Calculated properties

Within DFT-HSE06, YAgSnPbS4 (P2/m) (remark: doubtful: it includes the strain energy of another functional's geometry) is found to have an energy of mixing ΔE_mix (reference states: YAgSn2S4 and YAgPb2S4, both in space group P2/m) of -8.822 meV per atom.